| compound | symmetry | theory | result |
|---|---|---|---|
| triclinic PbBiO(AsO4) | P-1, No. 2 | HSE06 hybrid DFT | computed least direct gap 4.53 eV; computed band gap with spin-orbit coupling 4.05 eV |
| Sb2TeS2 | R3m | HSE06 hybrid DFT | computed least direct gap 1.05 eV |
| orthorhombic ScTeBr | Pmmn, No. 59 | HSE06 hybrid DFT | computed least direct gap 1.32 eV; computed band gap with spin-orbit coupling 1.10 eV |
| monoclinic LiY5Mo2O12 | Cm, No. 8 | r2SCAN+U | computed least direct gap 1.52 eV |
| monoclinic Sr2GdTaO6 | P2_1/c, No. 14 | HSE06 hybrid DFT | computed least direct gap 5.29 eV |
| trigonal Zn4Ta2O9 | P-3c1, No. 165 | HSE06 hybrid DFT | computed least direct gap 4.90 eV; computed band gap with spin-orbit coupling 4.80 eV; density 7.73 g/cm³; energy above competing phases 49 meV/atom |
| HgZn3S4 | Pmn21 | r2SCANh | computed least direct gap 2.39 eV; computed band gap with spin-orbit coupling 2.39 eV; density 5.20 g/cm³; energy above competing phases 14 meV/atom |
| monoclinic GeVTe6 | C2/m, No. 12 | r2SCAN+rVV10 | computed least direct gap 0.45 eV |